transition-state theory on rev-vdW-DF2//r²SCAN+rVV10 run on clean Cu(111) surface, reaction SiH3(NSi2H6) → SiH2(NSi2H6)* + H* at a full inhibitor layer of butanethiol (bound by BuSH → C4H9S* + ½ H2; 6.1 per nm²), cell footprint 1.48 nm², gas pressure set to 10 Pa (remark: not checked against measurements; a surface atom is drawn up, over an unknown barrier; from a constrained structure, not a true saddle; the final products' energy is unknown; with estimated vibrations) finished: log10(r_net / s⁻¹) per site at 150 °C, competing reactions neglected = -33.9, log10(r_net / s⁻¹) per site at 250 °C, competing reactions neglected = -27.8, log10(r_net / s⁻¹) per site at 350 °C, competing reactions neglected = -23.7
transition-state theory on r²SCAN+rVV10 run on clean NiAl (110) facet, reaction MoCl5 → MoCl4* + Cl* at a full inhibitor layer of butanethiol (bound by BuSH → C4H9S* + ½ H2; 6.5 per nm²), less one molecule per cell,, cell footprint 0.92 nm², gas pressure set to 10 Pa (remark: not checked against measurements; each molecule is taken to wait as the bound ion; from a constrained structure, not a true saddle; the adsorbed precursor is ionized, so this holds only at about one per cell; the inhibitors move aside, over an unknown barrier; the product can fall back, so it assumes a further step that takes 1 s; the reference layer relaxed to a lower form; the top may be a constrained point on the way into the layer; with estimated vibrations) finished: log10(r_net / s⁻¹) per site at 250 °C, competing reactions neglected = -6.0, log10(r_net / s⁻¹) per site at 400 °C, competing reactions neglected = -5.8, log10(r_net / s⁻¹) per site at 550 °C, competing reactions neglected = -7.3